Calculated properties

Al2Ni (space group I4/mmm)
functional: r2SCAN meta-GGA
G-modulus: 78 GPa
Young modulus: 193 GPa

barium hexafluoroplumbate (BaPbF6) (space group R-3m)
functional: r2SCAN meta-GGA
G-modulus: 22 GPa
Young modulus: 58 GPa

Sn2HfO6 (space group Pnnm)
functional: DFT (PBEsol)
G-modulus: 93 GPa
Young modulus: 242 GPa

Sc3As2Se (space group Immm)
functional: DFT (PBEsol)
G-modulus: 61 GPa
Young modulus: 149 GPa

PbSn3 (space group P-4m2)
functional: r2SCAN meta-GGA
G-modulus: 20 GPa
Young modulus: 52 GPa

Ga12AgTb4 (space group Im-3m)
functional: r2SCAN meta-GGA
G-modulus: 49 GPa
Young modulus: 121 GPa

Sn8Cd3Be4AuP16 (space group I-4)
functional: r2SCAN meta-GGA
G-modulus: 35 GPa
Young modulus: 91 GPa

SnLaSbO6 (space group P312)
functional: r2SCAN meta-GGA
G-modulus: 58 GPa
Young modulus: 153 GPa

HfAl8C7 (space group R-3m)
functional: r2SCAN meta-GGA
G-modulus: 135 GPa
Young modulus: 324 GPa

In3Se4 (space group R-3m)
functional: DFT (PBEsol)
G-modulus: 17 GPa
Young modulus: 44 GPa

Hf2Y2O5Se2 (space group I4/mmm)
functional: r2SCAN+rVV10
G-modulus: 57 GPa
Young modulus: 149 GPa

Pd2BaP4 (space group I4/mmm)
functional: r2SCAN meta-GGA
G-modulus: 37 GPa
Young modulus: 99 GPa

La3Ni3Al (space group Cmcm)
functional: r2SCAN+rVV10
G-modulus: 9 GPa
Young modulus: 27 GPa

ThCeCN (space group R3m)
functional: r2SCAN meta-GGA
G-modulus: 76 GPa
Young modulus: 190 GPa

Mo24IrSi7 (space group Im-3)
functional: r2SCAN meta-GGA
G-modulus: 138 GPa
Young modulus: 354 GPa

Ir2YO6 (space group P-31m)
functional: r2SCAN meta-GGA
G-modulus: 56 GPa
Young modulus: 152 GPa

ZnMg2O3 (space group Immm)
functional: r2SCAN meta-GGA
G-modulus: 110 GPa
Young modulus: 274 GPa

Pd2BaSe4 (space group P21/m)
functional: r2SCAN meta-GGA
G-modulus: 17 GPa
Young modulus: 44 GPa

CuGdLiTe4 (space group P4/nmm)
functional: r2SCAN+rVV10
G-modulus: 12 GPa
Young modulus: 32 GPa

Al5V2Ge5 (space group Cmcm)
functional: r2SCAN meta-GGA
G-modulus: 73 GPa
Young modulus: 177 GPa

Zr10C9 (space group C2/c)
functional: r2SCAN meta-GGA
G-modulus: 158 GPa
Young modulus: 377 GPa

GdNiSO7H3 (space group Pnma)
functional: r2SCAN+U
G-modulus: 43 GPa
Young modulus: 109 GPa

UAgBr6 (space group C2)
functional: r2SCAN+rVV10
G-modulus: 8 GPa
Young modulus: 21 GPa

TlY3 (space group Pm-3m)
functional: r2SCAN meta-GGA
G-modulus: 29 GPa
Young modulus: 72 GPa